Calculated properties

The etch step (*Ge)2(*GeH)Ge(OH) + H2O(g) → (*Ge)2Ge(OH)2 + *GeH2 (H2O breaking the Ge-Ge dimer bond) on (2×1) Ge(100) with one hydrogen atom chemisorbed on each atom of the surface dimers (lateral cell size: 1.28 nm²) was studied in transition-state theory on r²SCAN+rVV10 (remark: this method missed its lab check on barriers), where its log₁₀ of the barrier-crossing rate (s⁻¹ per free site) from the gas phase at 25 °C and 1 Torr equals -10.9, its log₁₀ of the barrier-crossing rate (s⁻¹ per free site) from the gas phase at 250 °C and 1 Torr equals -5.3, its log₁₀ of the barrier-crossing rate (s⁻¹ per free site) from the gas phase at 600 °C and 1 Torr equals -2.1, its log10 of the forward rate constant (s⁻¹) at 25 °C, starting from the adsorbed reactant equals -8.7, its log10 of the forward rate constant (s⁻¹) at 250 °C, starting from the adsorbed reactant equals 0.1 and its log10 of the forward rate constant (s⁻¹) at 600 °C, starting from the adsorbed reactant equals 4.7.
Within transition-state theory on rev-vdW-DF2//r²SCAN+rVV10, the etch step Cl2(g) → Cl (held as an anion, near the surface but with no covalent bond to it) + Cl (on its neighbour Si), with the surface's Si-Si parted (the first reaction of Cl2 near the Si-Si back bond of (*Si)2(*SiH)SiCl) on Si(100)-(2×1), with one H on each dimer atom (1.18 nm² cell) (remark: r2SCAN+rVV10 missed its lab check on barriers; a lower path may exist; a structure isn't fully relaxed; another bond may react more easily) is found to have a log10 r (r in s⁻¹ per free site) from the gas phase at 1 Torr, 25 °C of -0.7, a log10 r (r in s⁻¹ per free site) from the gas phase at 1 Torr, 250 °C of 0.7, a log10 r (r in s⁻¹ per free site) from the gas phase at 1 Torr, 600 °C of 1.7, a base-10 logarithm of the forward rate constant in s⁻¹ at 25 °C, with the adsorbed state as the initial state of 4.8, a base-10 logarithm of the forward rate constant in s⁻¹ at 250 °C, with the adsorbed state as the initial state of 7.9 and a base-10 logarithm of the forward rate constant in s⁻¹ at 600 °C, with the adsorbed state as the initial state of 9.6.
Within transition-state theory on r²SCAN+rVV10, the etch step (*NH)Si(CH3)3 + H2O(g) → *NH2 + Si(CH3)3(OH)(g) (H2O breaking the last Si-N back bond) on α-cristobalite SiO$_2$(101) at a single-silanol coverage of 4.9 groups/nm² (lateral cell size: 1.63 nm²) (remark: this method missed its lab check on barriers; a lower path may exist) is found to have a log₁₀ of the barrier-crossing rate (s⁻¹ per free site) from the gas phase at 250 °C and 1 Torr of -5.0, a log₁₀ of the barrier-crossing rate (s⁻¹ per free site) from the gas phase at 600 °C and 1 Torr of -2.6, a log10 of the forward rate constant (s⁻¹) at 25 °C, starting from the adsorbed reactant of -10.2, a log10 of the forward rate constant (s⁻¹) at 250 °C, starting from the adsorbed reactant of -1.1 and a log10 of the forward rate constant (s⁻¹) at 600 °C, starting from the adsorbed reactant of 3.7.
Within transition-state theory on HSE06-D3(BJ)//r²SCAN+rVV10, the etch step (*O)Si(OH)3 + H2O(g) → *OH + Si(OH)4(g) (H2O breaking the last Si-O back bond, with a neighbouring group of the surface as the proton's relay; once the site has reacted with 2 H2O) on a-Si$_2$N$_2$O (1.7 NH$_2$ nm⁻², 3.4 OH nm⁻², 3.4 NH nm⁻²) (scission of the 1.62 Å bond at the Si with starting Si-O bonds of 1.62, 1.62, 1.63 and 1.63 Å, in-plane cell area 1.18 nm²) (remark: r2SCAN+rVV10 missed its lab check on barriers; its edge-sharing tetrahedra may be unusually reactive; one patch of a glass that a learned potential made; one site of one small amorphous model; the products lie above the transition state; the surface is metastable, as it has a lower form) is found to have a log₁₀ of the barrier-crossing rate (s⁻¹ per free site) from the gas phase at 25 °C and 1 Torr of -14.1, a log₁₀ of the barrier-crossing rate (s⁻¹ per free site) from the gas phase at 250 °C and 1 Torr of -7.1, a log₁₀ of the barrier-crossing rate (s⁻¹ per free site) from the gas phase at 600 °C and 1 Torr of -3.3, a log10 of the forward rate constant (s⁻¹) at 25 °C, starting from the adsorbed reactant of -10.8, a log10 of the forward rate constant (s⁻¹) at 250 °C, starting from the adsorbed reactant of -0.8 and a log10 of the forward rate constant (s⁻¹) at 600 °C, starting from the adsorbed reactant of 4.4.
The reaction Zn(CH3)2(g) → ZnCH3* + CH3* (dissociative adsorption; ZnCH3 goes to the As atom and CH3 to the In atom) at a threefold atom at the trench's edge and the dimer atom that it bears (bare In and bare As) on clean (001) surface of InAs in the β2(2×4) structure (2.96 nm² simulation cell) was studied in transition-state theory on RPBE//r²SCAN+rVV10 (remark: r2SCAN+rVV10 missed its lab check on barriers), where its log10 r (r in s⁻¹ per free site), from the gas phase at 1 Torr and 400 °C equals -2.1, its log10 r (r in s⁻¹ per free site), from the gas phase at 1 Torr and 550 °C equals -1.3 and its log10 r (r in s⁻¹ per free site), from the gas phase at 1 Torr and 700 °C equals -0.8.
Within transition-state theory on HSE06-D3(BJ)//r²SCAN+rVV10, the reaction SiH2Cl2(g) → SiH2Cl* + Cl* (dissociative adsorption; SiH2Cl goes to the Ge atom and Cl to the Sn atom) at neighbouring atoms of two dimers in one row (bare Ge and bare Sn) on otherwise H-saturated Ge(001)(2×1) (2.56 nm² simulation cell) (remark: r2SCAN+rVV10 missed its lab check on barriers) is found to have a log10 r (r in s⁻¹ per free site), from the gas phase at 1 Torr and 300 °C of 1.9, a log10 r (r in s⁻¹ per free site), from the gas phase at 1 Torr and 400 °C of 1.8, a log10 r (r in s⁻¹ per free site), from the gas phase at 1 Torr and 500 °C of 1.8, a base-10 logarithm of the rate constant (s⁻¹) at 300 °C, with the adsorbed state as the initial state of 7.5, a base-10 logarithm of the rate constant (s⁻¹) at 400 °C, with the adsorbed state as the initial state of 8.2 and a base-10 logarithm of the rate constant (s⁻¹) at 500 °C, with the adsorbed state as the initial state of 8.7.
Within transition-state theory on RPBE//r²SCAN+rVV10, the reaction SiF4(g) → SiF3* + F* (dissociative adsorption) at two neighbouring top atoms (bare C and bare C) on 4H-SiC(000$\bar{1}$) with H on all other sites (0.98 nm² simulation cell) (remark: r2SCAN+rVV10 missed its lab check on barriers; a barrierless path may exist; a lower path may exist; its electronic state is in doubt) is found to have a log10 r (r in s⁻¹ per free site), from the gas phase at 1 Torr and 1100 °C of -0.6, a log10 r (r in s⁻¹ per free site), from the gas phase at 1 Torr and 1350 °C of 0.0 and a log10 r (r in s⁻¹ per free site), from the gas phase at 1 Torr and 1600 °C of 0.5.
The reaction SiH4(g) → SiH3* + H* (dissociative adsorption; SiH3 goes to the Ge atom and H to the B atom) at the two atoms of one dimer (bare Ge and bare B) on clean (001) surface of germanium with 2×1 periodicity (2.56 nm² simulation cell) was studied in transition-state theory on rev-vdW-DF2//r²SCAN+rVV10 (remark: r2SCAN+rVV10 missed its lab check on barriers; a higher saddle may lie on the way; the saddle covers only a later part of the step), where its log10 r (r in s⁻¹ per free site), from the gas phase at 1 Torr and 400 °C equals 4.8 and its log10 r (r in s⁻¹ per free site), from the gas phase at 1 Torr and 500 °C equals 4.5.
The reaction O-SnCl3* + H2O → O-SnCl2(OH)* + HCl (co-reactant's ligand exchange; following O-H* + SnCl4 → O-SnCl3* + HCl; the grafted Sn is bonded to one O and one OH of the surface) on hydroxylated rutile-phase SnO$_2$(110) bearing 4.7 terminal and 4.7 bridging OH groups per nm² (1.29 nm² simulation cell) was studied in transition-state theory on rev-vdW-DF2//r²SCAN+rVV10 (remark: r2SCAN+rVV10 missed its lab check on barriers; sensitive to the slab's thickness; the products lie above the transition state), where its log10 r (r in s⁻¹ per free site), from the gas phase at 1 Torr and 100 °C equals -2.9, its log10 r (r in s⁻¹ per free site), from the gas phase at 1 Torr and 200 °C equals -1.9, its log10 r (r in s⁻¹ per free site), from the gas phase at 1 Torr and 300 °C equals -1.3, its log10 r (r in s⁻¹ per free site), from the gas phase at 1 Torr and 400 °C equals -0.8, its base-10 logarithm of the rate constant (s⁻¹) at 100 °C, with the adsorbed state as the initial state equals 1.1 and its base-10 logarithm of the rate constant (s⁻¹) at 200 °C, with the adsorbed state as the initial state equals 3.6.
The etch step SF6(g) → 2 F (each on 1 In) + SF4 (near the surface, with no covalent bond to it) (SF6 breaking its S-F bond) on clean InP(110) surface (in-plane supercell area: 1.47 nm2) was studied in transition-state theory on HSE06-D3(BJ)//r²SCAN+rVV10 (remark: not checked against measurements; a spin crossing wasn't calculated), where its log10 r (r in s⁻¹ per free site) from the gas phase at 1 Torr, 25 °C equals -13.9, its log10 r (r in s⁻¹ per free site) from the gas phase at 1 Torr, 250 °C equals -6.2, its log10 r (r in s⁻¹ per free site) from the gas phase at 1 Torr, 600 °C equals -1.7, its base-10 logarithm of the forward rate constant in s⁻¹ at 25 °C, with the adsorbed state as the initial state equals -7.9, its base-10 logarithm of the forward rate constant in s⁻¹ at 250 °C, with the adsorbed state as the initial state equals 1.5 and its base-10 logarithm of the forward rate constant in s⁻¹ at 600 °C, with the adsorbed state as the initial state equals 6.6.
The ligand transfer O* + POCl3 → O-POCl2* + Cl*, which hands Cl to a top Mo atom (originally bonded to 6 O) on clean (010) facet of α-MoO$_3$ (in-plane supercell area: 1.29 nm2) was studied in transition-state theory on r²SCAN+rVV10 (remark: not checked against measurements; the slab may be too thin), where its log10 r (r in s⁻¹ per free site) from the gas phase at 1 Torr, 150 °C equals -19.8, its log10 r (r in s⁻¹ per free site) from the gas phase at 1 Torr, 250 °C equals -15.9, its log10 r (r in s⁻¹ per free site) from the gas phase at 1 Torr, 350 °C equals -13.3, its base-10 logarithm of the forward rate constant in s⁻¹ at 150 °C, with the adsorbed state as the initial state equals -13.6, its base-10 logarithm of the forward rate constant in s⁻¹ at 250 °C, with the adsorbed state as the initial state equals -8.7 and its base-10 logarithm of the forward rate constant in s⁻¹ at 350 °C, with the adsorbed state as the initial state equals -5.4.
Within transition-state theory on RPBE//r²SCAN+rVV10, the etch step (*Ge)(*Si)(*SiF)GeF + HF(g) → (*Ge)(*Si)GeF2 + *SiHF (HF breaking the Ge-Si dimer bond) on Si$_{0.5}$Ge$_{0.5}$(100)(2×1) with two F per dimer (one on each atom) (Ge with F at 1.75 Å, Si at 2.40 and 2.47 Å and Ge at 2.44 Å in the initial state, 2.47 Å bond ruptured, 1.22 nm² per cell) (remark: r2SCAN+rVV10 missed its lab check on barriers; one random arrangement of the alloy) is found to have a log₁₀ of the barrier-crossing rate (s⁻¹ per free site) from the gas phase at 25 °C and 1 Torr of -21.1, a log₁₀ of the barrier-crossing rate (s⁻¹ per free site) from the gas phase at 250 °C and 1 Torr of -10.7 and a log₁₀ of the barrier-crossing rate (s⁻¹ per free site) from the gas phase at 600 °C and 1 Torr of -5.1.
Within transition-state theory on rev-vdW-DF2//r²SCAN+rVV10, the reaction H2Se(g) → SeH* + H* (dissociative adsorption) at the two atoms of one dimer (bare As and bare As) on clean GaAs(001)-c(4×4)β (the dimer is the middle one of its block, 1.28 nm² cell) (remark: r2SCAN+rVV10 missed its lab check on barriers) is found to have a log10 r (r in s⁻¹ per free site), from the gas phase at 1 Torr and 400 °C of -3.1, a log10 r (r in s⁻¹ per free site), from the gas phase at 1 Torr and 550 °C of -2.0, a log10 r (r in s⁻¹ per free site), from the gas phase at 1 Torr and 700 °C of -1.2 and a base-10 logarithm of the rate constant (s⁻¹) at 400 °C, with the adsorbed state as the initial state of 4.8.
The reaction O-Ta(NtBu)(NEt2)2* + H2O → O-Ta(NtBu)(NEt2)(OH)* + HNEt2 (co-reactant's ligand exchange; following O-H* + Ta(NtBu)(NEt2)3 → O-Ta(NtBu)(NEt2)2* + HNEt2; the grafted Ta is bonded to one O and two OH of the surface) on hydroxylated α-Al2O3(0001), with 15.3 bridging OH per nm² (1.37 nm² cell) was studied in transition-state theory on RPBE//r²SCAN+rVV10 (remark: r2SCAN+rVV10 missed its lab check on barriers; a higher saddle may lie on the way; a lower path may exist), where its log10 of the barrier-crossing rate in s⁻¹ per vacant site from the gas phase at 100 °C and 1 Torr equals -10.8, its log10 of the barrier-crossing rate in s⁻¹ per vacant site from the gas phase at 200 °C and 1 Torr equals -8.1, its log10 of the barrier-crossing rate in s⁻¹ per vacant site from the gas phase at 300 °C and 1 Torr equals -6.3, its log10 of the barrier-crossing rate in s⁻¹ per vacant site from the gas phase at 400 °C and 1 Torr equals -5.1 and its log_10 k(100 °C) for barrier crossing by the adsorbed reactant (k in s⁻¹) equals -2.0.
The ligand transfer F* + SiCl4 → Cl* + SiFCl3, which hands Cl to a top Al atom (originally bonded to 5 F) on α-AlF$_3$ (11$\bar{2}$0) surface (in-plane supercell area: 1.39 nm2) was studied in transition-state theory on ωB97M-V//r²SCAN+rVV10 (remark: r2SCAN+rVV10 missed its lab check on barriers; the products lie above the transition state), where its log10 r (r in s⁻¹ per free site) from the gas phase at 1 Torr, 150 °C equals 4.2, its log10 r (r in s⁻¹ per free site) from the gas phase at 1 Torr, 250 °C equals 3.4, its log10 r (r in s⁻¹ per free site) from the gas phase at 1 Torr, 350 °C equals 2.9, its base-10 logarithm of the forward rate constant in s⁻¹ at 150 °C, with the adsorbed state as the initial state equals 8.0, its base-10 logarithm of the forward rate constant in s⁻¹ at 250 °C, with the adsorbed state as the initial state equals 8.7 and its base-10 logarithm of the forward rate constant in s⁻¹ at 350 °C, with the adsorbed state as the initial state equals 9.2.
The reaction H(g) + SiH2Cl* → SiH2* + HCl(g) (abstraction by a radical) at a surface C atom on diamond (110) face with all other surface sites capped by H atoms (neighbouring C site occupied by H, cell area 1.07 nm²) was studied in transition-state theory on rev-vdW-DF2//r²SCAN+rVV10 (remark: r2SCAN+rVV10 missed its lab check on barriers), where its log10 r (r in s⁻¹ per free site), from the gas phase at 1 Torr and 700 °C equals 4.7, its log10 r (r in s⁻¹ per free site), from the gas phase at 1 Torr and 900 °C equals 4.9 and its log10 r (r in s⁻¹ per free site), from the gas phase at 1 Torr and 1100 °C equals 5.0.
Within transition-state theory on r²SCAN+rVV10, the reaction PH3(g) + CH3* → PH2* + CH4(g) (exchange with a surface group; the molecule's H atom bonds to the surface group's C atom, and the rest of the molecule stays on the surface) at a surface Al atom on otherwise bare AlSb(110) (neighbouring Sb site occupied by H, cell area 1.61 nm²) (remark: not checked against measurements; the barrier may be largely the molecule's release from another site) is found to have a log10 r (r in s⁻¹ per free site), from the gas phase at 1 Torr and 400 °C of 0.1, a log10 r (r in s⁻¹ per free site), from the gas phase at 1 Torr and 550 °C of 0.4, a log10 r (r in s⁻¹ per free site), from the gas phase at 1 Torr and 700 °C of 0.6, a base-10 logarithm of the rate constant (s⁻¹) at 400 °C, with the adsorbed state as the initial state of 2.8, a base-10 logarithm of the rate constant (s⁻¹) at 550 °C, with the adsorbed state as the initial state of 4.4 and a base-10 logarithm of the rate constant (s⁻¹) at 700 °C, with the adsorbed state as the initial state of 5.6.